formula	system	theory	remark	¹¹⁵In C_Q [MHz]	quadrupolar asymmetry parameter ηQ
InGaZnO4 in the amorphous phase	In atom (neighbours O at 2.11, 2.12, 2.20 and 2.24 Å; H at 1.78 Å; nearest metal Zn at 3.01 Å; 1.78 Å from the defect) at an O vacancy holding one H (charge -1; as H on metal; the missing O was bonded to 2 In and 1 Zn; nearest metals In at 2.0 Å, In at 2.1 Å, Zn at 2.4 Å, Ga at 2.8 Å and Ga at 2.9 Å)	HSE06 on r2SCAN geometries	such values missed their lab check, which had only other elements; a learned potential made the glass; metals trap two of the electrons, and in HSE06 such forms are almost never as stable as charge +1	318	0.31